DFT results

single Sn adatom on bare CoSi2(111), ending in a Si-Co-Si trilayer; r2SCAN+rVV10; nearest-neighbour distance to Co at the saddle point for the most facile hop 2.61 angstrom; transition-state height above the clean surface's topmost atom, for the lowest-barrier hop 1.89 angstrom; q_Bader(TS), lowest-barrier hop 0.51 e; adatom local spin magnetic moment, magnitude, by Hirshfeld analysis at the saddle of the minimum-barrier hop 0.00 Bohr magnetons
single Ag adatom on 3% biaxially tensile-strained Co(0001); RPBE; nearest-neighbour distance to Co at the saddle point for the most facile hop 2.60 angstrom; transition-state height above the clean surface's topmost atom, for the lowest-barrier hop 2.21 angstrom; q_Bader(TS), lowest-barrier hop -0.04 e; adatom local spin magnetic moment, magnitude, by Hirshfeld analysis at the saddle of the minimum-barrier hop 0.01 Bohr magnetons